* non-crystalline Ga-Zn oxide of metal composition Ga:Zn = 1:5, O atom (bonded to 4 Zn at 1.94 to 2.03 Å), no defects, quench #3: LAK on r2SCAN geometries (remark: such values missed their lab check; a learned potential made the glass) quadrupole coupling C_Q of ¹⁷O 1.79 MHz
* non-crystalline In-Zn oxide of metal composition In:Zn = 1:3, O atom (bonded to 1 In and 3 Zn; 3.48 Å from the defect) at an O vacancy with one H 3.9 Å away (charge -1; as H on metal; the missing O was bonded to 1 In and 3 Zn; the metals nearest to the vacant site are Zn at 1.5 Å, Zn at 1.7 Å, Zn at 1.8 Å, Zn at 2.6 Å and Zn at 2.9 Å): r2SCAN (remark: such values missed their lab check; a learned potential made the glass; metals trap two of the electrons, and in HSE06 such forms are almost never as stable as charge +1; the sign means little, as η is near 1) quadrupole coupling C_Q of ¹⁷O -2.17 MHz, field-gradient asymmetry η 0.90
* amorphous multicomponent oxide with In, Ga and Zn cations in a mole ratio of 3:1:1, O atom (bonded to 4 In; 2.90 Å from the defect) at an O vacancy (charge +2; the missing O was bonded to 2 In and 1 Ga; nearest metals Ga at 2.1 Å, In at 2.2 Å, In at 2.3 Å, In at 3.1 Å and Zn at 3.4 Å): r2SCAN (remark: such values missed their lab check; a learned potential made the glass) quadrupole coupling C_Q of ¹⁷O -1.71 MHz, field-gradient asymmetry η 0.63
* non-crystalline Ga-Zn oxide of metal composition Ga:Zn = 1:1, O atom (bonded to 3 Ga; to 2 Ga and 1 Zn without the defect; 3.98 Å from the defect) at an O vacancy (charge +2; the missing O was bonded to 2 Ga and 1 Zn; nearest metals Zn at 1.6 Å, Ga at 2.2 Å, Ga at 2.6 Å, Zn at 3.2 Å and Ga at 3.3 Å): LAK on r2SCAN geometries (remark: such values missed their lab check; a learned potential made the glass; includes a lasting rearrangement of the glass) quadrupole coupling C_Q of ¹⁷O 4.49 MHz
* amorphous In-Zn oxide (In:Zn = 1:1), O atom (bonded to 2 In and 2 Zn; 3.64 Å from the defect) at interstitial H (charge -1; as a hydroxyl; nearest metals Zn at 2.3 Å, In at 2.5 Å, Zn at 2.5 Å, Zn at 2.7 Å and In at 3.0 Å): HSE06 on r2SCAN geometries (remark: such values missed their lab check; a learned potential made the glass; it may ionize in a larger cell; metals trap two of the electrons, and in HSE06 such forms are almost never as stable as charge +1; includes a lasting rearrangement of the glass) quadrupole coupling C_Q of ¹⁷O -1.05 MHz
* non-crystalline In-Zn oxide of metal composition In:Zn = 1:5, O atom (bonded to 4 Zn; 2.92 Å from the defect) at interstitial H (charge -1; as a hydroxyl; nearest metals Zn at 2.4 Å, Zn at 2.4 Å, Zn at 2.7 Å, Zn at 2.7 Å and Zn at 3.0 Å): r2SCAN (remark: such values missed their lab check; a learned potential made the glass; it may ionize in a larger cell; metals trap two of the electrons, and in HSE06 such forms are almost never as stable as charge +1; includes a lasting rearrangement of the glass) quadrupole coupling C_Q of ¹⁷O -2.35 MHz, field-gradient asymmetry η 0.33
* amorphous In-Ga-Zn oxide (In:Ga:Zn = 1:2:1), O atom (bonded to 2 Ga and 1 Zn; 3.48 Å from the defect) at an O vacancy (charge +2; the missing O was bonded to 1 In, 1 Ga and 1 Zn; nearest metals Zn at 2.4 Å, Ga at 2.8 Å, In at 2.9 Å, Ga at 3.1 Å and Ga at 3.2 Å): r2SCAN (remark: such values missed their lab check; a learned potential made the glass) quadrupole coupling C_Q of ¹⁷O 4.43 MHz, field-gradient asymmetry η 0.32
* amorphous multicomponent oxide with In, Ga and Zn cations in a mole ratio of 2:1:3, O atom (bonded to 1 In, 1 Ga and 2 Zn; to 1 In, 1 Ga and 1 Zn without the defect; 2.81 Å from the defect) at an O vacancy holding one H (charge -1; as H on metal; the missing O was bonded to 2 In, 1 Ga and 1 Zn; nearest metals In at 1.8 Å, In at 2.2 Å, Ga at 2.4 Å, Zn at 2.8 Å and Zn at 3.4 Å): r2SCAN (remark: such values missed their lab check; a learned potential made the glass; it may ionize in a larger cell; metals trap two of the electrons, and in HSE06 such forms are almost never as stable as charge +1; includes a lasting rearrangement of the glass) quadrupole coupling C_Q of ¹⁷O 4.02 MHz, field-gradient asymmetry η 0.38
* amorphous In-Zn oxide (In:Zn = 1:2), O atom (bonded to 1 In and 3 Zn; 3.06 Å from the defect) at an O vacancy (charge +2; the missing O was bonded to 2 In and 2 Zn; nearest metals Zn at 2.3 Å, Zn at 2.3 Å, In at 2.7 Å, In at 3.0 Å and Zn at 3.0 Å): HSE06 on r2SCAN geometries (remark: such values missed their lab check; a learned potential made the glass) quadrupole coupling C_Q of ¹⁷O -1.42 MHz
* amorphous multicomponent oxide with In, Ga and Zn cations in a mole ratio of 3:2:1, O atom (bonded to 1 In and 2 Ga; 2.70 Å from the defect) at an O vacancy holding two H (charge +2; as one H on metal and a hydroxyl; the missing O was bonded to 2 In and 2 Ga; nearest metals Ga at 1.7 Å, In at 2.3 Å, In at 2.4 Å, Ga at 2.6 Å and In at 3.5 Å): HSE06 on r2SCAN geometries (remark: such values missed their lab check; a learned potential made the glass) quadrupole coupling C_Q of ¹⁷O 4.39 MHz
* non-crystalline In-Ga oxide of metal composition In:Ga = 1:1, O atom (bonded to 2 In and 2 Ga; 3.57 Å from the defect) at an O vacancy (charge +2; the missing O was bonded to 3 In and 1 Ga; nearest metals In at 2.4 Å, In at 2.5 Å, Ga at 2.7 Å, In at 2.7 Å and Ga at 3.2 Å): HSE06 on r2SCAN geometries (remark: such values missed their lab check; a learned potential made the glass; the structure isn't a minimum in HSE06) quadrupole coupling C_Q of ¹⁷O 2.32 MHz
* amorphous multicomponent oxide with In, Ga and Zn cations in a mole ratio of 5:1:6, O atom (of a hydroxyl; neighbours Zn at 1.99 Å (which has 4 O), Zn at 1.99 Å (4 O), In at 2.49 Å (4 O); H at 0.971 Å; 0.97 Å from the defect) at interstitial H (charge -1; as a hydroxyl; nearest metals Zn at 2.4 Å, Zn at 2.4 Å, In at 2.6 Å, In at 2.7 Å and Ga at 3.1 Å): HSE06 on r2SCAN geometries (remark: such values missed their lab check; a learned potential made the glass; it may ionize in a larger cell; metals trap two of the electrons, and in HSE06 such forms are almost never as stable as charge +1) quadrupole coupling C_Q of ¹⁷O -6.35 MHz, field-gradient asymmetry η 0.47